PET-OMat-S (machine-learned potential) predicts that NiAuAgPb in R-3m (at 5 GPa) has a volume of 17.4 Å³/atom.
MACE-MPA-0 (machine-learned potential) predicts that Ba2ZnN2 in I4/mmm ((100) biaxial strain, ε = -3%) has an energy relative to the unstrained cell of 14.78 meV/atom and a mean in-plane stress, positive in tension of -3.514 GPa.
LDA gives MnCrAl2 in Fm-3m a net magnetic moment of 1.05 μB/atom.
SCAN predicts that Rb2K2Se3S3 in Cm has a computed smallest direct gap of 1.206 eV.
GGA-PBE gives Hg2SeTe in P3m1 a volume of 33.9 Å³/atom.
revPBE predicts that CsCl-type RuHf has an elastic constant C44 of 80.77 GPa, a Poisson's ratio (Hill average) of 0.287, a longitudinal speed of sound in a polycrystal of 4.932 km/s, a transverse speed of sound in a polycrystal of 2.697 km/s and an elastic Debye temperature of 345.7 K.
PBE+D3(BJ) predicts that Ag2H2PCl in Amm2 (at 3 GPa) has a volume of 13.5 Å³/atom.
GGA-PBEsol gives Ca3VSe4 in Pm-3m a mean electron effective mass of 0.89 m_e.
GGA-PBEsol gives SrGa2HfO6 in Imm2 (remark: doubtful) a hole mass (harmonic mean over directions) of 1.458 m_e.
RPBE gives CdIn2Te4 in Ama2 (remark: doubtful: it includes the strain energy of another functional's geometry) an energy relative to the I-4 order of 10.58 meV/atom.
GGA-PBEsol predicts that AlTaO4 in P-421m (lattice parameters set to AlVO4 values) has a mean distance to the nearest neighbour of 1.851 Å and a mean distance from the Ta site to its 6 nearest neighbours of 1.948 Å.
SevenNet-l3i5 (machine-learned potential) predicts that BaSrRu2O6 in Amm2 has a lowest optical phonon at the zone centre (negative if imaginary) of 87.60 cm⁻¹.
PET-MAD-S 1.6 (machine-learned potential) predicts that beta-Si3N4 in P63/m (+1.5% biaxial strain in the (0001) plane, other dimensions held) has an energy relative to the unstrained cell of 8.296 meV/atom and a mean in-plane stress, positive in tension of 8.323 GPa.
GGA-PBEsol predicts that a free-standing 2D crystal of AuBr (in-plane uniaxial ε = +6%, ⊥ shortest lattice translation) (remark: doubtful) has a mean distance to the nearest neighbour of 2.484 Å, a shortest distance from Br to its first shell of neighbours of 2.484 Å and a longest distance from Br to its first shell of neighbours of 2.484 Å.
GGA-PBEsol gives HfZr3C4 in Pm-3m (-1.2% biaxial strain in the (110) plane) a volume of 12.4 Å³/atom.
SevenNet-l3i5 (machine-learned potential) predicts that B27 TiSi has a volume of 14.9 Å³/atom.